Simulation summary

CF3 adsorbed on α-cristobalite SiO2(101) with 2.4 OSiMe3 and 2.4 OH per nm², coverage 0.61 per nm², reacted: split into C2H3F2 (with CH3 from the surface, unbound) and F (on Si), 1 C-F bond opened
functional: ωB97M-V//r²SCAN+rVV10
remark: not checked against measurements; one of several forms of this termination; other products may be lower
reaction energy for chemisorption from the gas, with reaction at the surface (negative = exothermic): -2.29 eV

NF3 adsorbed on Si(100)-(2×1), with one H on each dimer atom, coverage 0.85 per nm², reacted: split into NF (on Si) and 2 × F (on Si), 2 F-N bonds opened
functional: r²SCAN+rVV10
remark: not checked against measurements; other products may be lower
reaction energy for chemisorption from the gas, with reaction at the surface (negative = exothermic): -7.10 eV